Calculated properties

[vdW-DF-cx] ZrPtS4 (P2/m), +4.5% shear strain between [010] and [001]: calculated lowest direct bandgap = 0.687 eV
[HSE06@PBE] ZnO, -2% uniaxial strain parallel to [112̄0]: calculated lowest direct bandgap = 2.407 eV [measured: unstrained ZnO (wurtzite, P63mc): band gap = 3.4 eV (300 K)]
[HSE06@PBE] smithsonite (ZnCO3) (R-3c), at 20 GPa: calculated lowest direct bandgap = 7.041 eV
[WC] Li₂O (Fm3̄m, no. 225), (111) biaxial strain, ε∥ = +2%, ε⊥ = 0: calculated lowest direct bandgap = 5.069 eV
[DFT (PBE)] rhombohedral LaAlO₃ (R3̄c, no. 167), in the DyAlO₃ lattice: calculated lowest direct bandgap = 3.922 eV [measured: unstrained LaAlO3 (perovskite, R-3c): band gap = 5.6 eV]
[DFT (LDA)] GeBi2Sb2Te7 (P3m1), +1.5% biaxial strain in the (0001) plane: calculated lowest direct bandgap = 0.149 eV
[revPBE] Ga₃P₂As (I4̄m2, no. 119): calculated lowest direct bandgap = 1.529 eV
[PBE0@PBE] AgBiS₂ (R3̄m, no. 166): calculated lowest direct bandgap = 2.308 eV